DFT results

La6Ag5Al, film with its surfaces parallel to the (010) planes, thickness ≈ 8 Å, indexed as {110} in the underlying cubic cell by HSE12s => density of states within about 0.2 eV of the Fermi level 0.821 states/eV per atom
BaIrZnIn [R3m], Cd at the Zn position (CdZn), 1/8 substitution by optB88-vdW (remark: doubtful: it includes the strain energy of another functional's geometry) => substitution energy 0.54 eV
Ba2Ag3ZnAl4 [P-4m2], neutral Zn vacancy, 40-atom cell by HSE06 hybrid DFT => density of states within about 0.4 eV of the Fermi level 0.527 states/eV per atom
IrGaO4 [I41md] by BLYP (remark: doubtful: it includes the strain energy of another functional's geometry) => formation energy -1.22 eV per atom
Cr3Si-type Mo3Si, Cd at the Si position (CdSi), 25% Cd doping by optB88-vdW => density of states within about 0.4 eV of the Fermi level 0.495 states/eV per atom
ZrTaSeTe3 [P3m1] by rVV10 => density of states within about 0.4 eV of the Fermi level 0.466 states/eV per atom
Y2PtAg [P4/mmm], (110) slab, 9.9-Å-thick slab by r2SCAN meta-GGA => work function 3.19 eV
BaCaSi [Pnma], (100) surface, 4.2 Å film by r2SCAN meta-GGA => surface energy 0.55 J/m²